First-principles data

optB88-vdW+U gives gadolinium incorporated on the hafnium sublattice in 1T-hafnium disulphide (1 in 9) (remark: doubtful) a total spin moment ms of the cell of 6.954 μ_B and a maximum local spin moment of 6.854 μ_B. r²SCAN gives PdAu3Cu4Sn4 (space group I4mm) a ΔHf of -0.10 eV per atom. PET-OMat-S (machine-learned potential) predicts that MgRhZn (space group I4/mmm) has a second-order elastic constant C44 of 9.76 GPa, a ν (Hill average) of 0.390, a longitudinal wave velocity of the polycrystalline aggregate of 4.139 km s⁻¹, a vt (polycrystal) of 1.760 km s⁻¹ and an elastic Debye temperature θD of 232.8 K. HSE gives nickel incorporated on the silicon sublattice in Y5Si3 (space group P6_3/mcm) (1 in 12) a DOS near EF (about ±0.4 eV) of 0.500 states/eV per atom. BLYP predicts that a (010)-oriented film of Pd6AuZn2 (about 11 Å thick ({001} on the underlying tetragonal axes)) has a calculated bandgap energy of 0.00 eV. GGA-PBEsol gives In4Hf2SnO12 (space group P1) a photon energy at which the absorption coefficient reaches 10 μm⁻¹ of 3.631 eV, an optical reflectance for 589 nm light of 16.19 %, a refractive index at 589 nm of 2.346, an extinction coefficient κ (λ = 589 nm) of 0.003, a refractive index at 193 nm of 2.300 and an extinction coefficient κ (λ = 193 nm) of 0.967. DFT-LDA gives a neutral silver vacancy in Na2AgSbBr6 (space group R3) (40-atom cell, from the pure elements) (remark: doubtful: it includes the strain energy of another functional's geometry) a formation energy of 0.73 eV. DFT-LDA predicts that a two-dimensional structure of PtSSe (space group C2/m) (2 layers) has an ionization potential of 5.58 eV.